DFT results

Formula & Case & Theory & Intrinsic atomic orbital charge on Hg [e] & Intrinsic atomic orbital charge on the oxalate ligand [e] & Mean intrinsic atomic orbital charge per water ligand [e] & Intrinsic atomic orbital charge on the most positive H [e] \\
\hline
[Hg(C$_2$HO$_4$)(H$_2$O)$_5$]⁺ cation in water & octahedral, singlet, ligand bound by 1 carboxyl O, protonated at carboxyl O; ligand, in any protonation state: oxalate & ωB97M-V/SMD//B3LYP-D4 with no outer waters & 1.51 & -0.80 & 0.06 & 0.434 \\